orthorhombic ZnHgNb$_{4}$Ti$_{2}$ (No. 47) was studied in r2SCAN, where its formation energy equals 0.0 eV per atom.

BaZn3P3 (Pm-3n) was studied in r2SCAN, where its formation energy equals -0.6 eV per atom.

Within PBE, tetragonal IrTi is found to have a formation energy of -0.8 eV per atom.

monoclinic Gd$_{2}$Rb$_{3}$O$_{5}$ (No. 10) was studied in r2SCAN, where its formation energy equals -2.4 eV per atom.

rhombohedral Sr$_{2}$Ba$_{2}$P$_{2}$Te (No. 166) was studied in r2SCAN+rVV10, where its formation energy equals -1.5 eV per atom.

tetragonal potassium manganate(VII) (I41/a, no. 88) was studied in r2SCAN+U, where its formation energy equals -1.4 eV per atom. As measured, KMnO4 (Pnma) has a formation enthalpy of -1.446 eV/atom (298.15 K).

Within r2SCAN, trigonal Na$_{5}$RbSe$_{3}$ (No. 164) is found to have a formation energy of -1.2 eV per atom.

tetragonal MnCo$_{4}$Se$_{4}$ (No. 111) was studied in r2SCAN, where its formation energy equals -0.3 eV per atom.

hexagonal Fe$_{2}$LaH$_{7}$ (No. 191) (no spin) was studied in r2SCAN, where its formation energy equals 0.0 eV per atom.

monoclinic V$_{4}$SrO$_{10}$ (No. 12) was studied in r2SCAN+U, where its formation energy equals -2.6 eV per atom.

Within HSE06, Fe2O3 (C2/c) is found to have a formation energy of -1.7 eV per atom. Measurements on Fe2O3 (R-3c) find a formation enthalpy of -825.5 kJ/mol (298 K).

Within r2SCAN, tetragonal SnNiK (No. 129) is found to have a formation energy of -0.1 eV per atom.

Within r2SCAN, KNaC2 (Pnma) is found to have a formation energy of 0.1 eV per atom.

SrAlTaO5 (Cmme) was studied in HSE06, where its formation energy equals -3.0 eV per atom.

Within PBE, calcite-type MgCO$_{3}$ is found to have a formation energy of -2.0 eV per atom. Experiment gives it a formation enthalpy of -1095.8 kJ/mol (298 K).

tetragonal CdCu$_{2}$Cl$_{4}$ (No. 111) was studied in HSE06, where its formation energy equals -0.9 eV per atom.

Within r2SCAN, NaCu5S3 (P6322) is found to have a formation energy of -0.4 eV per atom.

HgIr2O4 (Fd-3m) was studied in r2SCAN, where its formation energy equals -0.5 eV per atom.

monoclinic SrCdFe2O6 (P2_1) was studied in r2SCAN, where its formation energy equals -1.8 eV per atom.

Within r2SCAN+rVV10, trigonal Cu$_{3}$CsTe$_{2}$ (No. 164) is found to have a formation energy of -0.3 eV per atom.

CaB2C4 (I4/mmm) was studied in r2SCAN, where its formation energy equals 0.1 eV per atom.

orthorhombic AlCuNi$_{5}$Mn (No. 71) was studied in r2SCAN, where its formation energy equals -0.3 eV per atom.

Within HSE06, tetragonal Al$_{2}$RbF$_{7}$ (No. 123) is found to have a formation energy of -3.6 eV per atom.

hexagonal Cu$_{2}$MgLa (No. 194) was studied in r2SCAN, where its formation energy equals -0.1 eV per atom.

orthorhombic Co$_{2}$Fr$_{5}$O$_{7}$ (No. 35) was studied in r2SCAN+U, where its formation energy equals -1.2 eV per atom.

Within r2SCAN, rhombohedral In$_{2}$BiRbO$_{6}$ (No. 148) is found to have a formation energy of -1.5 eV per atom.

Within HSE06, orthorhombic BaCsF$_{3}$ (No. 62) is found to have a formation energy of -3.5 eV per atom.

HfVF6 (R-3) was studied in r2SCAN+U, where its formation energy equals -3.7 eV per atom.

Within r2SCAN, hexagonal Al$_{2}$Ba$_{3}$Si$_{3}$ (No. 190) is found to have a formation energy of -0.4 eV per atom.

Within r2SCAN, Sr2TiTaO6 (I4/m) is found to have a formation energy of -3.3 eV per atom.

rhombohedral MoF$_{3}$ (No. 167) was studied in r2SCAN, where its formation energy equals -2.6 eV per atom.

Within r2SCAN+rVV10, tetragonal InTl$_{4}$O$_{2}$Br$_{3}$ (No. 115) is found to have a formation energy of -1.0 eV per atom.